DFT results

a Ga vacancy with added 2 H near the interface of amorphous SiO2 on amorphous InGaZnO4, 2.6 Å into the amorphous InGaZnO4 from interface 1 by HSE06 (remark: one site in one model; not checked against measurements) → total binding energy with respect to 2 isolated H atoms (positive = stable), with the charge state held at 0 8.90 eV